Computed values

amorphous InGaZnO4 surface bearing 6.9 OH groups per nm², reaction [C4H9S]* + Hf(NMe2)4 → NMe2* + [C4H9S]Hf(NMe2)3 (Hf(NMe2)4 = tetrakis(dimethylamido)hafnium) at a full inhibitor layer of butanethiol (bound by BuSH + OH* → C4H9S* + H2O; 5.2 per nm²), less one molecule per cell,, 1.16 nm² cell, gas at 10 Pa; transition-state theory on optB88-vdW//r2SCAN+rVV10 (remark: not checked against measurements; from a constrained structure, not a true saddle; one patch of a glass that a learned potential made; the slab has a lower form; with estimated vibrations); log10 of the net rate per site in s⁻¹ at 150 °C, ignoring competing reactions: -15.1; log10 of the net rate per site in s⁻¹ at 250 °C, ignoring competing reactions: -13.2; log10 of the net rate per site in s⁻¹ at 350 °C, ignoring competing reactions: -11.9
clean β-Si3N4(0001) surface, C atom (in C2H5Zn; bonded to 2 H, C and Zn, and to Si of the surface) of reacted ZnEt2 (split into C2H5Zn (on N and Si) and C2H5 (on Si)), coverage 0.67 per nm²; PBEsol ΔSCF on r2SCAN+rVV10 geometries (remark: its lab check passed, but had no case like this; the surface is metastable, as it has a lower form; other products may be lower); C 1s core-electron binding energy (CEBE) from the adsorbate-free substrate's vacuum level on a scale anchored to one measured line: 290.26 eV
amorphous SiO2 with 4.1 OH per nm², O atom (in C4H11O3Si; bonded to C and Si) of the adsorbed product of the step O-Si(OEt)3* + H2O → O-Si(OH)(OEt)2* + EtOH (earlier: Si(OEt)4 binds at O-H and loses OEt as EtOH), coverage 0.69 per nm²; r2SCAN on r2SCAN+rVV10 geometries (remark: one small patch, and a learned potential made the glass; the surface is metastable, as it has a lower form; the product may have lower forms); Bader atomic charge q(O) in the electronic ground state: -1.39 e; final-state partial charge on O from Bader analysis, including the charge of the core hole: -0.77 e; number of electrons gained by the adsorbate on core-hole formation from Bader analysis, which overestimates the charge transfer: 0.09
nickel disilicide, (110) slab, fluorite structure, unreconstructed, terrace ending in a whole Si-Ni-Si layer, vicinal to (111), lowest-energy edge termination in PBEsol at midway chemical potentials, whose least coordinated atom is Ni with 6 neighbours, stoichiometric; r2SCAN+rVV10 on rescaled PBEsol geometries (remark: not checked against measurements); surface energy σ: 1.43 J/m2
gaseous Si3Cl8, name: octachlorotrisilane; PBE0-D3(BJ)//ωB97X-D3(BJ) (remark: this method's mean absolute error is over its lab check's limit); electron affinity (adiabatic): 1.68 eV
reaction Si3H8* → SiH3SiH2* + SiH3* on Si-terminated tetragonal MoSi2(112) precovered with 12.1 O per nm², 1.24 nm² cell; optB88-vdW//rev-vdW-DF2 (remark: the same calculation in rev-vdW-DF2 missed its lab check on clean surfaces' barriers; the surface itself rearranges; the layer has a lower arrangement that the search missed; may include a further rebuilding of the surface; a lower path, on which other bonds change too, may exist; only an estimate, as no saddle converged); activation energy from the adsorbed reactant: 1.24 eV; reverse barrier height, Eb,rev, from products at infinite separation on the surface: 1.01 eV
baddeleyite-type hafnium oxide, pair made of an O-site vacancy and Hf-site In (V_O–In_Hf), on the O site with 3 Hf neighbours at a mean 2.08 Å, net spin 1 μB at charge 0 and 0 μB at charge -1; HSE06 + one-dimensional multiphonon theory (remark: one charge is never the lowest (negative U); one vibration describes it poorly; depends on where the coupling is taken; such values missed their lab check badly, and real capture can be far faster); electron capture cross-section σn at 300 K via direct multiphonon emission, defect charge q = 0 before capture: 4.4e-17 cm²; electron capture cross-section σn at 150 K via direct multiphonon emission, defect charge q = 0 before capture: 1.8e-17 cm²; electron capture cross-section σn at 450 K via direct multiphonon emission, defect charge q = 0 before capture: 1e-16 cm²; Cn (300 K, direct multiphonon capture, defect charge q = 0 before capture): 4.2e-10 cm³/s; activation energy of the electron capture cross-section near 300 K, charge state 0: 0.05 eV
silicon carbide [#216], (111) ISF, with 2×10²⁰ free holes per cm³; r2SCAN (remark: not checked against measurements); fault energy per unit area: 13.9 mJ/m²
N2 on O-precovered Ru(0001) (quarter monolayer, hcp hollows, 2×2 periodicity), coverage 0.99 per nm², intact; r2SCAN+rVV10; shortest N_ads–Ru_surf bond distance: 1.99 Å; maximum change in N–N bond length upon adsorption: 0.016 Å
reaction TaCp(CO)4* → Ta(CO)4* + (Cp)* on Si-terminated TaSi2(10-12); harmonic transition-state theory on rev-vdW-DF2 (remark: this method missed its lab check on barriers; the surface itself rearranges; DFT didn't follow the whole path); log10(k1/s⁻¹), forward step, T = 200 °C: 2.1; log10(k1/s⁻¹), forward step, T = 300 °C: 4.1; log10(k1/s⁻¹), forward step, T = 400 °C: 5.6; log10 of the reverse reaction rate per site in s⁻¹ at unit coverages and 300 °C: -2.8; log10 of the reaction probability per gas-surface collision at 300 °C: -5.5
gas-phase dissociative ionization e⁻ + GaMe(OAc) → GaMe⁺ + OAc + 2 e⁻; r2SCAN-D4//ωB97X-D3(BJ) (remark: not checked against measurements); thermodynamic energy threshold E_thr at 0 K: 10.74 eV
HZO [#65], interstitial N (N_i); HSE06 (remark: a lower state may be missing; a further charge may be stable; this method missed its lab check); q_max (stable charge states): 3 e; lower end of the stable charge-state range: -3 e
Pca2₁ Hf0.5Zr0.5O2 with 6.25% Nb on cation sites and 3.12% N on anion sites, stress-free, one quasi-random Hf15Zr15Nb2O62N2 cell, single domain, axis 1 the long one and 3 along the polarization as counted from fluorite; PBEsol (remark: not checked against measurements); piezo coefficient d33: -1.8 pm/V; piezo coefficient d31: -3.5 pm/V; piezo coefficient d32: -2.7 pm/V; piezo coefficient d15: -3.9 pm/V; piezo coefficient d24: 9.6 pm/V; d33,f with in-plane substrate clamping, along c: -3.75 pm/V
elementary step HCHO* → HCO* + H* on the Ni-terminated (100) surface of δ-Ni2Si (axes b < a < c); harmonic transition-state theory on optB88-vdW//rev-vdW-DF2 (remark: the same calculation in rev-vdW-DF2 missed its lab check on barriers); log10(k1/s⁻¹), forward step, T = 200 °C: 9.8; log10(k1/s⁻¹), forward step, T = 300 °C: 10.3; log10(k1/s⁻¹), forward step, T = 400 °C: 10.7; log10 of the reverse reaction rate per site in s⁻¹ at unit coverages and 300 °C: 9.1; log10 of the reaction probability per gas-surface collision at 300 °C: 0.0
bixbyite indium oxide, In-site Cr (Cr_In), on the In site with 6 O neighbours at a mean 2.19 Å, net spin 2 μB at charge +1 and 3 μB at charge 0, in a metastable form at charge 0; DD-r2SCAN (remark: the host also self-traps holes; such values missed their lab check); vertical emission energy for radiative capture of a hole by the defect in charge state 0: 0.64 eV; E_abs for hole photoemission to the valence band from q = +1 (vertical): 2.87 eV
aqueous cleavage of the Hf-O bond of Hf(OH)3-OTi(OH)3 (a cluster model of doped or mixed HfO2) by OH⁻, 3 further explicit waters, etchant at 1 mol/L, hydrolysis; LC-ωPBE-D3(BJ)/SMD//B3LYP-D4 (remark: this method missed its lab check; the change with temperature is unreliable; the metal has fewer neighbors than in many solids, so may react far more easily than its film; the metal may hold too few waters; ωB97M-V's barriers on metals are below measured ones; forms with a further bridge, which can be much lower, were left out); log10 of the reaction rate per bond in 1/s from the Eyring equation at 80 °C with 1 M etchant: 2.4
gas-phase reaction Zr(MeCp)2Me(OMe) + NH3 → Zr(MeCp)2(NH2)(OMe) + CH4; ωB97M(2)//PBE0-D3(BJ) (remark: not checked against measurements; the barrier from the reactants' complex may be much higher); single-step enthalpy of the transition state relative to separated reactants at 298 K: 91.4 kJ mol⁻¹
a Ga dangling bond (backed by three N) near the interface of SiO2 on the polar faces of GaN, 0.7 Å into the GaN from interface 1, the Ga face, (0001), of GaN against SiO2, total charge 0, reaction: Ga-H + HF → Ga-F + H2; RPBE (remark: one path at one site in one model; the H2 is bound to the site; an end point may not be fully relaxed; the path dips below its end; not checked against measurements); EFS relative to isolated neutral passivated site + HF(g): -0.23 eV
SO2 on a distorted clean cubic TaN(100) surface, coverage 0.65 per nm², intact; vdW-DF2 (remark: the same calculation in r2SCAN+rVV10 missed its lab check; distant slab atoms move, so it may depend on the cell's size; the thin slab distorts; the surface is metastable, as it has a lower form); adsorption energy (negative if bound): -3.27 eV
Mo/N-terminated (001) surface of β-phase Mo2N with a layer of adsorbed H atoms, 1.08 nm² cell; rev-vdW-DF2 (remark: not checked against measurements; at best metastable in rev-vdW-DF2); adlayer formation energy per adsorbate at 16.7/nm², with gas-phase H2 as the reference state: -0.18 eV; adlayer formation energy per adsorbate at 20.4/nm², with gas-phase H2 as the reference state: -0.11 eV; adlayer formation energy per adsorbate at 22.2/nm², with gas-phase H2 as the reference state: -0.07 eV; adlayer formation energy per adsorbate at 23.1/nm², with gas-phase H2 as the reference state: -0.03 eV
SiO(ads) on IrAl(110) with Al/Ir termination; rev-vdW-DF2 (remark: a pose that displaces a surface atom is lower); ZPE change on adsorption: 0.05 eV; total net Bader charge summed over the adsorbate atoms: 0.41 e; ΔΦ_ads at an area of 1.02 nm² per adsorbate: 1.02 eV; largest harmonic frequency of the adsorbed species: 1163 1/cm
pristine Ir(111), Si atom (in SiH; bonded to H, and to 3 Ir of the surface) of reacted SiH2I2 (split into SiH (on Ir), H (on Ir) and 2 × I (on Ir)), coverage 0.98 per nm²; r2SCAN+rVV10 (remark: other products may be lower); bond length d(Si-H): 1.49 Å; shortest adsorbate–surface Si–Ir distance: 2.29 Å; longest Si–Ir(surf) bond length: 2.36 Å; height above the topmost non-hydrogen atom of the adsorbate-free surface: 1.7 Å
the reaction CH3CNCH3* → CH3CNCH2* + H* on Al/Rh-terminated RhAl(110); harmonic transition-state theory on r2SCAN+rVV10//rev-vdW-DF2 (remark: the same calculation in rev-vdW-DF2 missed its lab check on barriers); log10(k1/s⁻¹), forward step, T = 200 °C: -0.6; log10(k1/s⁻¹), forward step, T = 300 °C: 1.6; log10(k1/s⁻¹), forward step, T = 400 °C: 3.2; log10 of the reverse reaction rate per site in s⁻¹ at unit coverages and 300 °C: 7.0
wurtzite AlN with Mg on 8.33% of the cation sites and Ti on 8.33% of the cation sites, (0001) film at +2% biaxial strain, one quasi-random Al40Mg4Ti4N48 cell; LDA (remark: not checked against measurements); ε11^S (static, ⊥ c): 9.29; static k value along c at fixed strain: 12.46
gas-phase reaction Al(EtCp)Cl2 → AlHCl2 + cyclo[C(CHCH3)CHCHCHCH]; r2SCAN-D4//PBE0-D3(BJ) (remark: not checked against measurements); molar enthalpy of reaction at 298 K: 191.1 kJ mol⁻¹
amorphous ternary oxide containing gallium and zinc in a mole ratio of 1 to 5, O atom (neighbours Ga at 1.84 Å (which has 3 O), Ga at 1.87 Å (4 O), Zn at 1.97 Å (4 O); 3.18 Å from the defect) at an O vacancy holding one H (charge 0; as H on metal; the missing O was bonded to 1 Ga and 2 Zn; nearest metals Zn at 1.8 Å, Zn at 2.1 Å, Zn at 2.7 Å, Zn at 2.8 Å and Ga at 2.8 Å); r2SCAN (remark: not checked against measurements; a learned potential made the glass; the structure isn't a minimum in HSE06; this form is never the stable one in HSE06); A_iso(¹⁷O): -58.3 MHz; oxygen-17 principal hyperfine parameter A of smallest magnitude: -41.4 MHz; intermediate-magnitude principal value of the ¹⁷O hyperfine tensor: -42.0 MHz; largest-magnitude principal value of the ¹⁷O hyperfine tensor: -91.5 MHz
BH2 adsorbed on Mo(110) precovered with 10.7 F per nm², 1.12 nm² cell; rev-vdW-DF2 (remark: this method missed its lab check on clean surfaces; the layer rearranges into a higher form than its reference, and a lower one may exist; the layer has a lower arrangement that the search missed); energy of formation from BH3(g) and H2(g): -2.28 eV; change in adsorption energy relative to the clean surface (positive = weaker binding): 0.19 eV
freestanding (001)-oriented ZrO2 thin film 6 cation layers thick, cut from the ferroelectric orthorhombic Pca2_1 phase, polar axis c, 1×2 cell, with 2 × (OH⁻ added on the positive face and H⁺ added on the negative face), doped with 1 Ge for Zr per 53 Å² cell, dopants in the middle layers; r2SCAN+rVV10 (remark: not checked against measurements); effective coordination number averaged over Ge sites: 4.0; average length of the bonds formed by germanium: 1.795 Å; mean Bader charge qB of germanium: 2.46 e; average change in bond vectors far from the dopants: 0.06 Å
cubic titanium tetrabromide; rev-vdW-DF2; top of the phonon spectrum, neglecting LO/TO splitting: 382 1/cm; zero-point vibrational energy: 0.024 eV atom⁻¹; molar vibrational entropy at 298 K (per mole of formula units): 244.3 J/(mol K)
gas-phase reaction SiH3(NiPr2) + HF → SiH2F(NiPr2) + H2; transition-state theory on CCSD(T)//PBE0-D3(BJ) (remark: not checked against measurements; the barrier from the reactants' complex may be much higher); log10(k′/s⁻¹), with k′ the pseudo-first-order rate constant at 100 Pa co-reactant and 200 °C: -10.2; log10(k′/s⁻¹), with k′ the pseudo-first-order rate constant at 100 Pa co-reactant and 300 °C: -8.1; log10(k′/s⁻¹), with k′ the pseudo-first-order rate constant at 100 Pa co-reactant and 400 °C: -6.5
oxygen vacancy near the a-SiO2/a-InGaZnO4 interface (model 2), 6.4 Å into the amorphous InGaZnO4 from interface 2; HSE06 (remark: one site in one model; one charge is only metastable; the glass itself may hold the carrier; includes a wider rearrangement of the stack; a lower structure may be missing; this method missed its lab check); +2/0 CTL referenced to the VBM of amorphous InGaZnO4: 3.30 eV
Si3N4 on the polar faces of Al0.25Ga0.75N, N vacancy (charge +1; 3.4 Å into the amorphous Si3N4 from the interface at the metal face (0001) of Al0.25Ga0.75N; nearest its centre are Si at 1.6 Å, Si at 1.6 Å and Si at 2.6 Å) in a stack; PBEsol on HSE06 geometries (remark: atoms' shifts narrowly missed their lab check; one small model of the interface); Si 2p ΔBE due to the defect (initial state, single atom, r = 3.3 Å from the defect centre): 0.39 eV; Si 2p ΔBE due to the defect (initial state, single atom, r = 3.4 Å from the defect centre): 0.36 eV